DFT results

Q: What does r2SCAN molecular dynamics give for the recoil ejection of SiBr from the surface of β-Si3N4(0001) with 6.0 NH2 and 6.0 NH per nm², then modified (NH2 replaced by Br: 0.7 per nm²) (SiBr recoiling as a unit along the outward normal, bound to the surface by 3 Si–N bonds, its Si initially 2.30 Å below the uppermost atom, 1.50 nm² supercell at 0 K) (remark: not checked against measurements)?
A: The outward E_kin of Si after escape (estimate for 64.16 eV recoil) is 0.73 eV and the outward E_kin of Si after escape (estimate for 67.78 eV recoil) is 2.64 eV.